PET-OMat-S+D3(BJ) (machine-learned potential) gives S₃SeW₂ (Cm) an ω_max(Γ) of the simulation cell of 421.0 1/cm and an enthalpy of mixing ΔH_mix from the R3m end members WS₂ and WSe₂ of -0.292 meV/atom.
MACE-MPA-0 (machine-learned potential) gives Au₄In₄Sb₃Sn (Amm2) an ω_max(Γ) of the simulation cell of 125.1 1/cm and an enthalpy of mixing ΔH_mix from the Amm2 end members AuInSn and AuInSb of -4.586 meV/atom.
PBE predicts that HfO₈Zr₃ (I-42m) has an ω_max(Γ) of the simulation cell of 684.9 1/cm and an enthalpy of mixing ΔH_mix from the P42/nmc end members HfO₂ and ZrO₂ of 0.221 meV/atom.
PBE gives In₃Sn (I4/mmm) an ω_max(Γ) of the simulation cell of 101.6 1/cm.
PBEsol predicts that zinc-blende SZn (F-43m) has an ω_max(Γ) of the simulation cell of 323.5 1/cm.
PET-MAD-S 1.6 (machine-learned potential) predicts that Pb₆S₂SeTe₃ (Cm) has an ω_max(Γ) of the simulation cell of 187.9 1/cm and an enthalpy of mixing ΔH_mix from the Cm end members Pb₂SeTe and Pb₂STe of 3.293 meV/atom.
PBE predicts that BaO₉SnSr₂Zr₂ (Cmmm) has an ω_max(Γ) of the simulation cell of 777.0 1/cm.
PET-OMAD-S (machine-learned potential) predicts that Be₄S₃Se (P-43m) has an ω_max(Γ) of the simulation cell of 642.8 1/cm and an enthalpy of mixing ΔH_mix from the F-43m end members BeSe and BeS of 12.22 meV/atom.
PBEsol predicts that Pb₂STe (P4/mmm) has an ω_max(Γ) of the simulation cell of 109.3 1/cm.
PET-OMAD-S (machine-learned potential) gives GePb₃ScTa (C2) an ω_max(Γ) of the simulation cell of 250.4 1/cm.
PET-MAD-S 1.6 (machine-learned potential) gives Zr4Se5S3 (P1) an ω_max(Γ) of the simulation cell of 336.7 1/cm and an enthalpy of mixing ΔH_mix from the P21/c end members ZrS₂ and ZrSe₂ of 14.61 meV/atom.
PET-OMAD-S (machine-learned potential) predicts that a 2D sheet of PtS₄Se₄Sn₂Zr has an ω_max(Γ) of the simulation cell of 301.1 1/cm.
PBE gives In4AsP3 (P-43m) an ω_max(Γ) of the simulation cell of 299.2 1/cm and an enthalpy of mixing ΔH_mix from the F-43m end members InAs and InP of 6.280 meV/atom.
PET-OMat-S (machine-learned potential) gives GeSi₃ (P-4m2) an ω_max(Γ) of the simulation cell of 480.5 1/cm and an enthalpy of mixing ΔH_mix with respect to pure Fd-3m silicon and Fd-3m germanium of 15.12 meV/atom.
PET-OMAD-S (machine-learned potential) predicts that Ge₃PbScTa (C2) has an ω_max(Γ) of the simulation cell of 263.4 1/cm.
MACE-MPA-0 (machine-learned potential) predicts that Br₃CaClSr (R3m) has an ω_max(Γ) of the simulation cell of 168.3 1/cm.
PBE predicts that HfSnSiGeO8 (Cm) has an ω_max(Γ) of the simulation cell of 797.8 1/cm.
MACE-MPA-0 (machine-learned potential) predicts that O₄SiSn (Cmmm) has an ω_max(Γ) of the simulation cell of 815.9 1/cm.
r2SCAN predicts that a 2D sheet of Ge₂MgO₄Sn has an ω_max(Γ) of the simulation cell of 643.5 1/cm.
SevenNet-l3i5 (machine-learned potential) predicts that Ba₂CaHfO₉Zr₂ (Amm2) has an ω_max(Γ) of the simulation cell of 768.9 1/cm.
rigid-ion Morse (force field) predicts that O₇Sc₂SiTi (Cm) has an ω_max(Γ) of the simulation cell of 1001 1/cm and an enthalpy of mixing ΔH_mix from the C2/m end members Sc₂Si₂O₇ and Sc₂Ti₂O₇ of 6.938 meV/atom.
PBE predicts that AlAs₂In₃PSb (Pm) has an ω_max(Γ) of the simulation cell of 387.5 1/cm and an enthalpy of mixing ΔH_mix from the Pmm2 end members In₄PAs₂Sb and Al₄PAs₂Sb of 7.126 meV/atom.
PET-MAD-S 1.6 (machine-learned potential) gives MgO₂Zn (P-4m2) an ω_max(Γ) of the simulation cell of 554.1 1/cm and an enthalpy of mixing ΔH_mix from the F-43m end members ZnO and MgO of -6.073 meV/atom.
r²SCAN+rVV10 predicts that S₃Sb₄SeTe₂ (Pm) has an ω_max(Γ) of the simulation cell of 273.5 1/cm and an enthalpy of mixing ΔH_mix from the R-3m end members Sb₂Se₂Te and Sb₂S₂Te of -6.823 meV/atom.